Calculated properties

Q: What does GGA-PBEsol give for tetragonal Zn₃Pd (100) (I4/mmm) (5.7 Å thin film)?
A: The electronic density of states near the Fermi level (within about 0.2 eV) is 0.346 states/eV per atom.

Q: What does HSE give for tetragonal Sn₂GaSb (110) (I-42d) (4.5 Å thin film)?
A: The calculated VBM–CBM gap is 0.00 eV.

Task: estimate the GGA-PBEsol result for orthorhombic RhHfSi (Pnma).
Answer: electronic density of states near the Fermi level (within about 0.4 eV) 0.608 states/eV per atom, Hill shear modulus 107.4 GPa, aggregate Young's modulus Y (VRH) 274.3 GPa, Voigt-Reuss-Hill Poisson ratio ν_VRH 0.277, aggregate compressional wave velocity V_P 5.592 km/s and polycrystalline transverse sound velocity 3.108 km/s

Q: What does HISS give for Y2SiS (I41/amd)?
A: The electronic density of states near the Fermi level (within about 0.4 eV) is 0.123 states/eV per atom, the Hill shear modulus is 58.37 GPa, the aggregate Young's modulus Y (VRH) is 140.7 GPa, the elastic constant C11 is 197.5 GPa, the elastic constant C12 is 25.22 GPa and the elastic constant C13 is 23.47 GPa.

Task: estimate the EV93 result for a Mg-for-In substitution in tetragonal InPt₂ScSr (I-4m2) (substitution level 1/5).
Answer: electronic density of states near the Fermi level (within about 0.4 eV) 0.632 states/eV per atom

Q: What does r²SCAN give for Hg substituting for Ga in AgGaAl5 (P4/mmm) (1 in 4)?
A: The electronic density of states near the Fermi level (within about 0.4 eV) is 0.374 states/eV per atom.

Task: estimate the r²SCAN+SOC result for orthorhombic Ir₅Ta (100) (Cmmm) (3.9 Å thin film).
Answer: electronic density of states near the Fermi level (within about 0.2 eV) 1.341 states/eV per atom

Task: estimate the PBEsol+DMFT result for Hf6FeAs2 (P-62m).
Answer: largest persistent d-electron local moment in the paramagnet 0.311 Bohr magnetons, maximum instantaneous local moment of a d shell 1.746 Bohr magnetons and quasiparticle mass renormalization 1.100